Simulation summary

[DFT (PBE)] monoclinic RuMoIr2Si8 (space group P2/m, no. 10): density of states within about 0.4 eV of the Fermi level = 0.378 states/eV per atom
[DFT (PBE)] TaNbCN (space group P3m1), neutral N-on-C antisite, 36-atom cell: density of states within about 0.4 eV of the Fermi level = 0.481 states/eV per atom
[GFN1-xTB (tight binding)] sudovikovite (PtSe2), tin incorporated on the platinum sublattice, biaxial ε_∥ = +2.4% on (0001), doping level 1/9: density of states within about 0.4 eV of the Fermi level = 0.357 states/eV per atom
[WC] TiW3Te6S2, sheet: density of states within about 0.4 eV of the Fermi level = 0.471 states/eV per atom
[DFT (PBE)] orthorhombic TaWN2 (space group Imm2, no. 44): density of states within about 0.4 eV of the Fermi level = 0.373 states/eV per atom
[r2SCAN+rVV10] tetragonal SnSiTe (space group P4/nmm, no. 129): density of states within about 0.4 eV of the Fermi level = 0.374 states/eV per atom
[DFT (r2SCAN)] tetragonal TiTaAl6 (space group P4/mmm, no. 123), neutral nitrogen interstitial defect, simulation box of 32 atoms: density of states within about 0.4 eV of the Fermi level = 0.268 states/eV per atom
[DFT (PBE)] tetragonal Ti3C2F (space group P-4m2, no. 115): density of states within about 0.4 eV of the Fermi level = 0.741 states/eV per atom
[DFT (r2SCAN)] rhombohedral FePdSi4 (space group R-3m, no. 166), neutral vacancy on the palladium sublattice, simulation box of 24 atoms: density of states within about 0.4 eV of the Fermi level = 0.358 states/eV per atom
[PBE+D3] cubic In2Cu (space group Fm-3m, no. 225), neutral vacancy on the indium sublattice, simulation box of 24 atoms: density of states within about 0.4 eV of the Fermi level = 0.367 states/eV per atom
[DFT (PBEsol)] simple cubic Ge (space group Pm-3m, no. 221), bismuth substitutional, 1/32 substitution: density of states within about 0.4 eV of the Fermi level = 0.472 states/eV per atom
[rev-vdW-DF2] trigonal InAlBAs3 (space group P3m1, no. 156), mercury incorporated on the indium sublattice, 1/4 substitution: density of states within about 0.4 eV of the Fermi level = 0.110 states/eV per atom
[optB88-vdW] CdPb3Se4 (space group Pm-3m) (remark: doubtful): density of states within about 0.4 eV of the Fermi level = 0.121 states/eV per atom
[GFN1-xTB (tight binding)] trigonal ordered Sn0.5Si1.5GeC (space group P3m1, no. 156): density of states within about 0.4 eV of the Fermi level = 0.111 states/eV per atom
[DFT-LDA] monoclinic IrPt2PdSi4 (space group Pm, no. 6), aluminum incorporated on the silicon sublattice (site 3 of 4), 1/16 substitution: density of states within about 0.4 eV of the Fermi level = 0.217 states/eV per atom
[DFT (PBE)] tetragonal LiMg6MnO8 (space group P4/mmm, no. 123), chlorine incorporated on the oxygen sublattice (next to 6 Mg), 1/16 substitution: density of states within about 0.4 eV of the Fermi level = 0.073 states/eV per atom, spin polarisation near the Fermi level = 85.40 %, net spin moment of the cell = 9.005 μB, largest spin moment on one atom = 4.050 μB
[GFN1-xTB (tight binding)] 3R-NbS2 (space group R3m): density of states within about 0.4 eV of the Fermi level = 0.970 states/eV per atom
[DFT (PBE)] TaMoN2 (space group P3m1), C substituting for N (site 4 of 4), 25% C: density of states within about 0.4 eV of the Fermi level = 0.349 states/eV per atom
[DFT (PBE)] CeNi2GaAs (space group Fmm2): density of states within about 0.4 eV of the Fermi level = 1.647 states/eV per atom
[DFT-LDA] orthorhombic TiNb7N8 (space group Pmm2, no. 25), neutral vacancy on the nitrogen sublattice (site 3 of 4), simulation box of 32 atoms: density of states within about 0.4 eV of the Fermi level = 0.331 states/eV per atom
[GFN1-xTB (tight binding)] Si3CGe2 (space group P3m1), neutral C interstitial, 24-atom cell: density of states within about 0.4 eV of the Fermi level = 0.289 states/eV per atom
[DFT (PBEsol)] tetragonal Be3Ni (space group I4/mmm, no. 139): density of states within about 0.4 eV of the Fermi level = 0.255 states/eV per atom
[PW91] monoclinic Hf2ZrTi3N6 (space group P2/m, no. 10), sulfur incorporated on the nitrogen sublattice (next to 1 Hf, 4 Ti and 1 Zr), S doping level: 16.7%: density of states within about 0.4 eV of the Fermi level = 0.462 states/eV per atom
[PW91] cubic AuLi3 (space group Fm-3m, no. 225), silver incorporated on the gold sublattice, 1/8 substitution: density of states within about 0.4 eV of the Fermi level = 0.339 states/eV per atom
[DFT (r2SCAN)] trigonal MoP (space group P3m1, no. 156), neutral vacancy on the molybdenum sublattice, simulation box of 36 atoms: density of states within about 0.4 eV of the Fermi level = 0.390 states/eV per atom
[DFT-LDA] orthorhombic ordered Hf0.25Zr0.75N (space group Imm2, no. 44): density of states within about 0.4 eV of the Fermi level = 0.264 states/eV per atom
[DFT (r2SCAN)] Co3NiSi8 (space group I4/mmm), Ge substituting for Si, 12.5% Ge (remark: doubtful): density of states within about 0.4 eV of the Fermi level = 0.245 states/eV per atom
[DFT-LDA] CsCl-type CaCd: density of states within about 0.4 eV of the Fermi level = 0.696 states/eV per atom
[rev-vdW-DF2] GaAl2 (space group P-3m1) (remark: doubtful): density of states within about 0.4 eV of the Fermi level = 0.316 states/eV per atom
[DFT-LDA] hexagonal TaNb2N3 (space group P-6m2, no. 187), neutral vacancy on the niobium sublattice, simulation box of 24 atoms: density of states within about 0.4 eV of the Fermi level = 0.298 states/eV per atom
[DFT (PBEsol)] tetragonal Sc2PCl3 (space group P4/mmm, no. 123), lead incorporated on the scandium sublattice, 1/8 substitution (remark: doubtful): density of states within about 0.4 eV of the Fermi level = 0.328 states/eV per atom
[DFT (PBEsol)] tetragonal ZrV2 (space group I41/amd, no. 141), hafnium incorporated on the zirconium sublattice, biaxial ε_∥ = +2.4% on (001), doping level 1/8: density of states within about 0.4 eV of the Fermi level = 1.797 states/eV per atom